First-principles data

Crystal  Symmetry  System  lab value  Method  Remark  Result
Zn$_4$SnSb  P4/mmm  -  -  MACE-MPA-0 (machine-learned potential)  -  bulk modulus B 54 GPa
MgCu$_2$In$_2$S$_5$  Cm  -  -  r2SCAN  -  atomic volume 21.5 Å3/atom
Ag$_2$ZnGa$_2$  P$\bar{3}$m1  -  -  HSE06  -  bulk modulus B 67 GPa
Ag$_2$CdSnS$_4$  Pm  +1.5% uniaxial strain along [100]  -  r²SCAN+rVV10  -  calculated electronic band gap 0.00 eV
K$_2$BaMgP$_2$  P$\bar{4}$m2  -  -  PET-MAD-S 1.6 (machine-learned potential)  -  lowest zone-centre optic mode frequency (negative when imaginary) -65.65 1/cm
cubic MnZrF$_6$  -  +1% biaxial strain in the (001) plane, other dimensions held  -  HSE06  -  magnetic moment 0.62 μB per atom
VMo3N4  P-3m1  -  -  LDA  -  density of electronic states g(E) within roughly 0.2 eV on either side of the Fermi level 0.411 states/eV per atom
BeCdZn$_2$Te$_4$  R3m  -  -  HSE06  -  electron effective mass m* 0.14 m_0
CdIn2TeSSe2  P1  -  -  mTASK  -  direction-averaged hole mass m$_h$ (harmonic mean) 0.435 m_0
Cu$_2$CoCrO$_4$  C2/m  -  -  PBEsol+SOC  -  largest single-site spin moment (m$_{max}$) 2.611 μ_B; maximum magnitude of the site-projected orbital moment 0.027 μ_B
ZrPtZn  P$\bar{6}$2m  -  -  PBEsol+SOC  doubtful: it includes the strain energy of another functional's geometry  E$_f$ -0.81 eV atom⁻¹
YNi3Zn2  P6/mmm  on the lattice of YNi3Cu2  -  HSE06  -  calculated electronic band gap 0.00 eV
Mg3Zn5O8  P3m1  -  -  evGW0@PBEsol  -  calculated direct gap E$_g$,dir 3.318 eV
tetragonal Cu$_2$HgI$_4$  -  -  -  r2SCAN  -  E$_f$ -0.41 eV atom⁻¹
In4Al2PN5  P3m1  -  -  r2SCAN  -  theoretical density 5.599 g/cm3; ⟨d$_{NN}$⟩ 2.088 Å; lattice parameter along the a axis 3.457 Å; unit-cell parameter c 17.60 Å; ⟨d⟩ from the N site to its 4 NNs 2.106 Å
TaWPd$_2$  P4mm  -  -  HSE06  -  lowest zone-centre optic mode frequency (negative when imaginary) -29.88 1/cm
Pt$_2$Cu$_3$  R$\bar{3}$m  +1.2% biaxial strain in the (0001) plane  -  r2SCAN  without LO-TO splitting  highest phonon wavenumber at q = 0 (without LO–TO splitting) 250 1/cm
Y$_3$PTe$_2$  P$\bar{3}$m1  -  -  PBEsol  -  lowest zone-centre optic mode frequency (negative when imaginary) 88.02 1/cm; ab-plane electron-phonon resistivity at 300 K 32.34 μΩ cm; phonon-induced electrical resistivity in the c direction at 300 K 36.68 μΩ cm; electron-phonon coupling strength λ 0.365; 300 K electron mean free path 6.093 nm
YLaPdCu  F$\bar{4}$3m  -  -  PBEsol  -  density of electronic states g(E) within roughly 0.2 eV on either side of the Fermi level 0.776 states/eV per atom; average Fermi velocity 4.264 10⁵ m/s; Voigt–Reuss–Hill shear modulus 22.23 GPa; Hill Young's modulus E$_H$ 60.89 GPa; stiffness matrix element C11 110.1 GPa; stiffness matrix element C12 61.51 GPa
CsRbHgF6  P3m1  -  -  PBEsol  without LO-TO splitting  highest phonon wavenumber at q = 0 (without LO–TO splitting) 441 1/cm
ordered Mg$_{0.75}$Zn$_{0.25}$O  P4/mmm  -  -  r2SCAN  -  orientation-averaged phonon thermal conductivity at 300 K 22.04 W/m-K; lattice thermal conductivity perpendicular to the c axis at 300 K 24.58 W/m-K; c-axis lattice thermal conductivity at 300 K 16.97 W/m-K; average κ$_L$ at 300 K (isotopically pure) 22.87 W/m-K
VMn$_3$Ge$_2$C$_2$  P3m1  -  -  r²SCAN+rVV10  -  atomic volume 11.2 Å3/atom
SrYSn4  I-4m2  -  -  OFR2  -  atomic volume 29.8 Å3/atom
BaSrCa$_2$O$_2$Te$_2$  P3m1  +2.4% biaxial strain in the (0001) plane  -  CHGNet 0.3.0 (machine-learned potential)  -  strain energy 5.151 meV per atom; mean in-plane stress σ$_∥$ (positive = tensile) 1.101 GPa
MgMnCo$_2$  P4/mmm  -  -  PBEsol  -  lowest zone-centre optic mode frequency (negative when imaginary) 194.3 1/cm
Pt3Ni2Au  P4/mmm  at 5 GPa  -  HSE06  -  calculated electronic band gap 0.00 eV
BaSi4O9  C2  -  -  r2SCAN  -  electron effective mass m* 0.70 m_0
Mg$_2$Zn$_3$STe$_4$  R3m  -  -  HSE06  -  calculated direct gap E$_g$,dir 2.128 eV
BeO  P6$_3$/m  at 4.5 GPa  BeO (bromellite, P63mc) at ambient pressure: highest zone-centre phonon = 1097 cm⁻¹ (Raman)  r2SCAN  without LO-TO splitting  highest phonon wavenumber at q = 0 (without LO–TO splitting) 1086 1/cm
YSc$_2$InN  P4/mmm  -  -  r²SCAN+D3(BJ)-ATM  -  calculated electronic band gap 0.00 eV
Rh2ZnIn  P4/mmm  +2% biaxial strain in the (110) plane  -  PET-OMat-S (machine-learned potential)  without LO-TO splitting  highest phonon wavenumber at q = 0 (without LO–TO splitting) 198 1/cm
Mg$_3$Hg$_2$ZnS$_6$  P3m1  -  -  DSH  -  calculated direct gap E$_g$,dir 2.169 eV